First-principles data

In3VO4 [Imm2] by DFT-PBEsol → electron effective mass m* 0.60 m_e
aluminium orthovanadate [Fd-3m] by DFT (r2SCAN) → electron effective mass m* 2.86 m_e
NaBa2AgBr6 [R3] by TASK → electron effective mass m* 0.69 m_e
CsRbLiSb [P2_1/m] by SCAN+rVV10 → electron effective mass m* 0.21 m_e
RbZnSb [P6_3/mmc] by DFT-PBEsol → electron effective mass m* 0.05 m_e
caesium orthovanadate [Imm2] by SG4 → electron effective mass m* 0.67 m_e
α-dilithium oxide, uniaxial strain ε = +4.5% along [111] by DFT (r2SCAN) → electron effective mass m* 0.52 m_e
Cs2Rb4OTe2 [C2/m] by r2SCAN+D3(BJ)-ATM → electron effective mass m* 0.32 m_e